formula  symmetry  system  observed  theory  remark  surface energy [J/m2]
C1 N2 Zr3  Immm, #71  (010)-oriented surface, 9.3 Å thick layer  -  PET-MAD-S 1.6 (machine-learned potential)  -  1.57
beta-brass (CuZn)  -  (110)-oriented surface, 6.3 Å thick layer  -  DFT (LDA)  doubtful: it includes the strain energy of another functional's geometry  1.54
rock-salt TiN  Fm-3m  (001) surface, 12.6 Å film  -  DFT-PBE  doubtful: it includes the strain energy of another functional's geometry  1.13
wurtzite GaN  P63mc  (10-10) surface, 11.2 Å film  -  revPBE+D3(BJ)  doubtful: it includes the strain energy of another functional's geometry  2.21
Hf1 N1  P6₃/mmc, #194  (101̄0)-oriented surface, 8.1 Å thick layer  -  DFT-PBEsol  -  2.42
GaBSb2  R3m  (11-20) surface, 4.0 Å film  -  WC  doubtful: it includes the strain energy of another functional's geometry  0.49
geikielite (MgTiO₃)  R3̄, #148  (0001)-oriented surface, 14.0 Å thick layer  -  DFT-r2SCAN  -  2.13
cubic InN  -  (110)-oriented surface, 12.5 Å thick layer  -  TPSS  doubtful: it includes the strain energy of another functional's geometry  1.35
Ag1 Ti1  P4/nmm, #129  (110)-oriented surface, 8.0 Å thick layer  -  EAM (force field)  -  1.18
Co1 Fe1 Si4  C2/m, #12  (100)-oriented surface, 12.3 Å thick layer  -  WC  doubtful: it includes the strain energy of another functional's geometry  1.61
ordered TaAs₀.₅P₀.₅  Imm2, #44  (010)-oriented surface, 6.8 Å thick layer  -  DFT-PBE  doubtful: it includes the strain energy of another functional's geometry  2.52
CuPt-ordered Ga₀.₅Al₀.₅As  -  (112̄0)-oriented surface, 8.1 Å thick layer  -  MS2  doubtful: it includes the strain energy of another functional's geometry  0.78
zincblende HgSe  F4̄3m, #216  (110)-oriented surface, 15.5 Å thick layer  -  DFT-PBE  -  0.14
Nb1 Ni1 O4  P2/c, #13  (001)-oriented surface, 9.9 Å thick layer  -  DFT-PBEsol  -  1.09
ordered Sc₀.₅Ga₀.₅N  Pmn2₁, #31  (100)-oriented surface, 5.0 Å thick layer  -  PET-OMAD-S+D3(BJ) (machine-learned potential)  -  1.96
Mg2 Pd1 Zn1  Fm3̄m, #225  (110)-oriented surface, 9.1 Å thick layer  -  MACE-MPA-0 (machine-learned potential)  -  0.84
As1 In5 P3 Sb1  R3m, #160  (112̄0)-oriented surface, 8.7 Å thick layer  -  PET-MAD-S 1.6 (machine-learned potential)  -  0.57
C3 Nb1 Ta1 Ti1  Imm2, #44  (010)-oriented surface, 4.4 Å thick layer  -  rev-vdW-DF2  doubtful: it includes the strain energy of another functional's geometry  2.11
α-Al₂O₃  -  (0001)-oriented surface, 4.4 Å thick layer  Al2O3 (R-3c): mean surface energy = 1 J/m² (from equilibrium with liquid nickel, sessile drop)  MACE-MPA-0+D3(BJ) (machine-learned potential)  -  2.16
PdSe2  Pa-3  (111) surface, 7.2 Å film  -  PET-OMat-S (machine-learned potential)  -  0.57
Al1 Ga1 In2 P4  P3m1, #156  (112̄0)-oriented surface, 6.1 Å thick layer  -  PET-MAD-S 1.6+D3(BJ) (machine-learned potential)  -  0.89
B2 LuAu  Pm3̄m, #221  (110)-oriented surface, 10.0 Å thick layer  -  AM05  doubtful: it includes the strain energy of another functional's geometry  1.37
Pd1 Si1  P2₁3, #198  (001)-oriented surface, 9.7 Å thick layer  -  DFT-r2SCAN  doubtful: it includes the strain energy of another functional's geometry  0.55
C2 Hf1 Si1  R3m, #160  (112̄0)-oriented surface, 8.2 Å thick layer  -  DFT-PBEsol  -  1.65